Simulation summary

Compound & Space group & Functional & Result \\
\hline
La3Co4Ge4 & C2/m & r2SCAN & resistivity times mean free path along worst axis 106 ×10⁻¹⁶ Ω m² \\
Ca$_3$PdSr & No. 31 & r²SCAN+rVV10 & mean Bader charge (Sr) 0.96 e; mean Bader charge (Ca) 0.69 e; mean Bader charge (Pd) -3.02 e \\
O5 P1 Te1 Tl1 & P$\bar{1}$ & r²SCAN + SOC & r2SCAN gap with the coupling 3.85 eV \\
BrMnO$_2$Ra & No. 63 & r²SCAN+U & energy above hull 0.0 meV/atom; density 5.53 g/cm³; formation energy with spin-orbit coupling -2.404 eV/atom \\